Calculations on Ba2LaRuO6 (R-3) (+1.5% biaxial strain in the (0001) plane, other dimensions held) with HISS (remark: not the ground state; without LO-TO splitting) yield a highest Γ-point phonon frequency of 763 1/cm.
With r2SCAN+D3(BJ)-ATM, we obtain for Y4Se3SCl4 (Fmm2) (strained +0.75% in shear between [100] and [001]) a computed lowest direct band-gap energy E_dir of 2.877 eV.
Calculations on InGa3P3As (R3m) (-1% biaxial strain in the (0001) plane) with MS0 (remark: doubtful: the differences between the cells may be largely numerical noise or rounding) yield a strain energy E_s of 1.026 meV/atom.
Calculations on Sn2Cd3STe4 (R3m) with rMS-RPBEl (remark: doubtful: the gap is so narrow that the bands may be inverted) yield a hole conductivity effective mass (directional harmonic mean) of 0.460 m0.
Calculations on CaMgSbCl (R-3m) with vdW-DF3-opt1 yield a volume of 26.4 A^3/atom.
Calculations on ordered Tl2PtSTe0.5Se0.5 (Cm) (using the Cs4Pt2S2TeSe cell parameters) with HSE06 (remark: doubtful) yield a computed lowest direct band-gap energy E_dir of 0.769 eV.
Calculations on WZrTa2Ge2 (I4mm) (using the HfZrTa2Ge2 cell parameters) with LDA yield a density of states N(E) averaged over approximately E_F ± 0.2 eV of 0.640 states/eV per atom.
With MACE-MPA-0 (machine-learned potential), we obtain for SrLaIr4Ge4 (Cmmm) a volume of 19.2 A^3/atom.
With r2SCAN, we obtain for Rb2Ba2BiSb (P-4m2) (remark: without LO-TO splitting) a highest Γ-point phonon frequency of 109 1/cm.
Calculations on GeSc2Te4 (R3m) with TM yield a computed E_gap of 0.00 eV.
With HSE06, we obtain for CaMg2Al2Se6 (P1) a highest Gamma-point phonon wavenumber of the calculated cell of 384.8 1/cm.
Calculations on MgY2HfO6 (R-3) with PBEsol yield a Debye temperature derived from elastic moduli of 473.9 K.
Calculations on Y4Au3Li (P4/mmm) (+1.2% biaxial strain in the (001) plane) with r2SCAN yield a length of lattice vector a of 3.672 angstrom, a lattice parameter c of 14.28 angstrom, a density of 8.221 g cm⁻³, a mean distance to the closest neighbouring atom of 3.091 angstrom, a smallest first-neighbour distance of lithium of 3.256 angstrom and a longest Li bond length in the first coordination shell of 3.672 angstrom.
With HSE06+D3, we obtain for tetragonal CHN (I4mm) (at 6 GPa) a computed E_gap of 7.31 eV.
Calculations on InLuZn (P-62m) (using the MgLuZn cell parameters) with r2SCAN yield a density of states N(E) averaged over approximately E_F ± 0.2 eV of 0.524 states/eV per atom.
With r2SCAN, we obtain for CsNaCdS2 (I-4m2) a volume of 28.1 A^3/atom.